Co(Me-amd)2 adsorbed on Si-terminated CoSi2(111) precovered with 8.1 Cl per nm² (1.49 nm² cell, Me-amd: N,N'-dimethylacetamidinate) was studied in rev-vdW-DF2 (remark: this method missed its lab check on clean surfaces; the surface itself rearranges; includes a transfer of charge that depends on the cell, and is probably overstated), where its Ead (negative = bound) equals -1.76 eV. o-HfO2 (Pca2_1) anion-doped with Se on 6.25% of the anion sublattice (no applied stress or strain, modeled with a Hf32O60Se4 cell) was studied in r²SCAN, where its orientationally averaged static dielectric constant, clamped cell equals 25.1, its static dielectric constant along the long a axis at fixed strain equals 24.2, its κ along b (static, fixed strain) equals 25.0 and its εc at fixed strain (static, polar axis) equals 26.0. Within PBEsol, the Mg impurity on the (111) surface of Cu in Fm-3m, No. 225 (unreconstructed vicinal (332) surface, close-packed B-type steps (triangular microfacet), terrace width 11.7 Å, one Mg atom per 7.6 Å of step length) (remark: the same calculation in r2SCAN+rVV10 missed its lab check) is found to have a step binding energy (most stable step site vs. most stable terrace site, positive if the step is favored) of 0.23 eV, a change in step line energy upon Mg segregation from the terrace to the step edge of -30 meV/Å, a log₁₀ of the step/terrace Boltzmann population ratio per site at 25 °C (lowest-energy site of each, dilute limit) of 3.9, a log₁₀ of the step/terrace Boltzmann population ratio per site at 200 °C (lowest-energy site of each, dilute limit) of 2.4 and a log₁₀ of the step/terrace Boltzmann population ratio per site at 400 °C (lowest-energy site of each, dilute limit) of 1.7. Within PBE0-D3(BJ)//ωB97X-D3(BJ), the gas-phase dissociative electron attachment e⁻ + AsMe2(NHtBu) → AsMe(NHtBu)⁻ + CH3 (remark: not checked against measurements) is found to have a thermochemical onset at 0 K of 1.95 eV. Substitutional N on the O site (N_O) in zircon (ZrSiO4) (charge +3, spin 1, about C1 symmetry, nucleus: O with 1 Si at 1.63 Å and 2 Zr at 2.12 to 2.27 Å, 2.91 Å from the atom with the most spin) was studied in HSE06 (remark: this charge is never the stable one; a lower, rearranged state exists), where its ¹⁷O A_iso equals -1.72 MHz, its anisotropic part b of the ¹⁷O hyperfine interaction (A∥ = a_iso + 2b) equals -1.04 MHz, its eQV_zz/h at the ¹⁷O nucleus equals -2.79 MHz, its EFG asymmetry (Vxx − Vyy)/Vzz equals 0.75, its spin density integrated over the atom's Voronoi cell equals 0.009 electrons and its integrated p spin density inside the atomic PAW sphere equals 0.007 electrons. The band of the symmetric N-H stretch of weakly hydrogen-bonded NH2 bonded to Hf and Si (2 modes per cell) at the reacting site after the step N-H* + N-Hf(NH2)3* → (N)2Hf(NH2)2* + NH3 (earlier: HfCl4 binds at N-H and loses Cl as HCl, then NH3 replaces the grafted group's Cl with NH2, releasing HCl (three times)) on β-Si3N4(0001) with 6.0 NH2/nm² and 6.0 NH/nm² (slab model with a cell area of 1.5 nm²) was studied in rev-vdW-DF2 (remark: the product may have lower forms), where its bond length averaged over the stretching bonds equals 1.028 angstrom. Within ωB97X-D3(BJ), the gas-phase protolysis Rh(EtCp)(chd) + PH3 → Rh(PH2)(chd) + EtCpH (EtCpH: 1-ethylcyclopentadiene, chd: 1,3-cyclohexadiene) is found to have a ΔS‡ (298 K, 1 bar, singlet path, vs. separated reactants) of -156.9 J/(mol K) and a zero-point energy correction to the activation enthalpy from separated reactants (singlet pathway) of -3.0 kJ mol⁻¹. an O vacancy in the near-interface region of SiO2 on strained Si0.75Ge0.25(110) (matched to Si) (at a depth of 2.6 Å in amorphous SiO2 from interface 2, 2-fold coordinated by Si) was studied in r²SCAN (remark: one site in one model; shallow levels aren't counted), where its stable charge state for EF from EV to EC in Si0.75Ge0.25 equals 0.00 e.